Simulation summary

amorphous MoO3 with 4.1 OH/nm² (model of the native oxide on Mo), reaction O-H* + Ru(C6H6)(chd) → O-Ru(C6H6)(chd·H)* (Ru(C6H6)(chd) = (benzene)(1,3-cyclohexadiene)ruthenium), lateral cell area: 1.46 nm² by optB88-vdW//r2SCAN+rVV10 (remark: r2SCAN+rVV10 missed its lab check on barriers; a lower path may exist; from a constrained structure, not a true saddle; its electronic state is in doubt; one patch of a glass that a learned potential made) → Ea from the adsorbed state 1.66 eV, saddle-point energy relative to the isolated reactants -0.26 eV
β-Si3N4(0001) with 6.0 NH2 and 6.0 NH per nm², reaction N-H* + SiMe3(NEt2) → N-SiMe3* + HNEt2 (first ligand exchange), 1.50 nm² cell by ωB97M-V//r2SCAN+rVV10 (remark: r2SCAN+rVV10 missed its lab check on barriers; a higher saddle may lie on the way) → activation barrier from the adsorbed state 1.85 eV, energy of the transition state above the separated reactants 1.17 eV
methylated amorphous SiO2 with 2.8 Si-CH3/nm² and 1.4 OH/nm² (model of SiOCH), reaction OH* + EtSH → SEt* + H2O (EtSH = ethanethiol), lateral cell area: 1.45 nm² by ωB97M-V//r2SCAN+rVV10 (remark: r2SCAN+rVV10 missed its lab check on barriers; one patch of a glass that a learned potential made; the slab may have a lower form) → Ea from the adsorbed state 1.79 eV, saddle-point energy relative to the isolated reactants 1.16 eV
clean Si(001)-(2×1) surface with a nearby Ge atom in the nearest equivalent top site without a bond to the reaction site, reaction PH3(g) → PH2* + H* (dissociative adsorption) at the two atoms of one dimer (bare Si and bare Si), 2.36 nm² slab cell by RPBE//r2SCAN+rVV10 (remark: r2SCAN+rVV10 missed its lab check on barriers; the adsorbed state is at another site) → activation barrier from the adsorbed state 0.74 eV
tungsten (110) surface with an ordered (2×1) oxygen adlayer in three-fold hollows at half-monolayer coverage, reaction H2 → H* + H*, lateral cell area: 1.13 nm² by optB88-vdW//r2SCAN+rVV10 (remark: r2SCAN+rVV10 missed its lab check on barriers; the saddle may be that of another motion) → Ea from the adsorbed state 0.13 eV, saddle-point energy relative to the isolated reactants 0.05 eV
H-terminated Si(100)-(2×1) (one H per dimer atom), etch step (*Si)2(*SiH)Si(OH) + H2O(g) → (*Si)(*SiH)Si(OH)2 + *SiH (H2O breaking the Si-Si back bond), periodic slab with a lateral area of 1.18 nm² by HSE06-D3(BJ)//r2SCAN+rVV10 with a ωB97M-V cluster correction (remark: r2SCAN+rVV10 missed its lab check on barriers) → energy barrier from the adsorbed reactants to the transition state 1.63 eV, ΔETS vs. isolated reactants 1.18 eV, Ea,rev 1.57 eV
clean Si(001)-(2×1) with a subsurface P atom under the reaction site, reaction AsH3(g) → AsH2* + H* (dissociative adsorption) at the two atoms of one dimer (bare Si and bare Si), 2.36 nm² slab cell by r2SCAN+rVV10 (remark: this method missed its lab check on barriers; a lower path may exist; the adsorbed state is at another site) → activation barrier from the adsorbed state 0.56 eV
a-HfO2 (6.7 OH/nm²), reaction C2H5O* + H* → EtOH at a full inhibitor layer of ethanol (bound by EtOH + OH* → C2H5O* + H2O; 5.9 per nm²), lateral cell area: 1.19 nm² by r2SCAN+rVV10 (remark: this method missed its lab check on layers' densities and losses; one patch of a glass that a learned potential made) → activation energy barrier 0.56 eV, reaction energy before product desorption 0.19 eV, reaction energy after desorption of the gaseous product 1.13 eV, energy of desorption of the volatile product 0.94 eV
bare TiN(100) surface, reaction [C5H9O2]* + MoO2Cl2 → Cl* + [C5H9O2]MoO2Cl* at a full inhibitor layer of pivalic acid (bound by tBuCOOH → C5H9O2* + ½ H2; 3.9 per nm²), less one molecule per cell,, lateral cell area: 1.78 nm² by optB88-vdW//r2SCAN+rVV10 (remark: not checked against measurements; a higher saddle may lie on the way; an unconfirmed saddle; other bonds change too; the adsorbed precursor is ionized, so this holds only at about one per cell) → Ea from the adsorbed state 2.19 eV
hydroxylated anatase TiO2(001), OH_t density = 4.7 nm⁻² (t = terminal), reaction O-H* + Ti(OiPr)4 → O-Ti(OiPr)3* + iPrOH (first ligand exchange), 1.28 nm² slab cell by HSE06-D3(BJ)//r2SCAN+rVV10 (remark: r2SCAN+rVV10 missed its lab check on barriers; a barrierless path may exist; a lower path may exist) → activation barrier from the adsorbed state 0.21 eV, energy of the transition state above the separated reactants -1.51 eV, Ea,rev (from adsorbed products) 0.07 eV, overall kinetic barrier for reaction and desorption (largest cumulative climb between any state and a later one) 0.89 eV
Ge(001) 2×1 surface without co-adsorbates, reaction SiH2* → SiH* + H* (decomposition of an adsorbed fragment; the group's H moves to a surface Ge atom that is two bonds from its site) bridging the two atoms of one dimer (Ge and Ge), 2.56 nm² slab cell by rev-vdW-DF2//r2SCAN+rVV10 (remark: r2SCAN+rVV10 missed its lab check on barriers) → reaction barrier 1.17 eV, Ea,rev 0.94 eV
AlN(10-10), with one NH2 on each top Al and one H on each top N, reaction N-H* + AlMe2Cl → N-AlMeCl* + CH4 (first ligand exchange), 0.93 nm² cell by rev-vdW-DF2//r2SCAN+rVV10 (remark: r2SCAN+rVV10 missed its lab check on barriers) → activation barrier from the adsorbed state 1.20 eV, energy of the transition state above the separated reactants -0.38 eV, Ea,rev (from adsorbed products) 2.15 eV
Si28B6P4O75 glass (a borophosphosilicate with Si, B and P in the atomic proportions 14:3:2), reaction Si-O + NH3 → Si-NH2 + H-O of one molecule with one Si-O bond, one representative site, d(Si–O) = 1.61 Å, ∠Si–O–Si = 150°, attacked Si bound to 4 O, leaving O to 2 Si by r2SCAN on r2SCAN+rVV10 geometries (remark: barely checked against measurements; the glass is a bond-switching model; other bonds change too; probably about 0.2 eV too low, to judge by coupled cluster on molecules; includes the molecule's move from another atom, where it may react more easily) → activation barrier ΔE‡ referenced to the molecule's most stable precursor state at the bond 2.22 eV
α-phase Al2O3(0001) surface after hydroxylation, with an areal density of bridging OH of 15.3 nm⁻², reaction O-H* + GaEt3 → O-GaEt2* + C2H6 (first ligand exchange), 1.37 nm² slab cell by HSE06-D3(BJ)//r2SCAN+rVV10 (remark: r2SCAN+rVV10 missed its lab check on barriers; a higher saddle may lie on the way; a lower path may exist) → activation barrier from the adsorbed state 1.30 eV, energy of the transition state above the separated reactants -0.05 eV, Ea,rev (from adsorbed products) 1.97 eV, overall kinetic barrier for reaction and desorption (largest cumulative climb between any state and a later one) 1.30 eV
Ge(001) 2×1 surface without co-adsorbates, reaction H* + H* → H2(g) (recombinative desorption) at neighbouring atoms of two dimers in one row (Ge-H and Sn-H), 2.56 nm² slab cell by rev-vdW-DF2//r2SCAN+rVV10 (remark: r2SCAN+rVV10 missed its lab check on barriers) → reaction barrier 1.02 eV, Ea,rev (from adsorbed products) 0.70 eV
4H-SiC(000-1) with bilayer-height steps and H termination away from the reaction site, reaction GeH4(g) → GeH3* + H* (dissociative adsorption; GeH3 goes to the C atom and H to the Si atom) at an atom of a step's edge and a top atom bonded to it (bare Si and bare C), 2.62 nm² slab cell by ωB97M-V//r2SCAN+rVV10 (remark: r2SCAN+rVV10 missed its lab check on barriers) → activation barrier from the adsorbed state 0.39 eV, energy of the transition state above the separated reactants -0.01 eV, Ea,rev 3.03 eV, overall kinetic barrier (largest cumulative energy climb between any state and a later one) 0.39 eV